Calculated properties

RPA@r2SCAN run on RhNiP (F-43m) finished: E_f = -0.54 eV atom⁻¹
PBEsol+DMFT run on orthorhombic copper metagermanate, (001) plane strained biaxially by +1%, remaining dimensions unchanged (remark: not the ground state) finished: largest lasting magnetic moment of any d shell in the paramagnetic regime = 0.864 μB, largest equal-time local magnetic moment of any d shell = 0.942 μB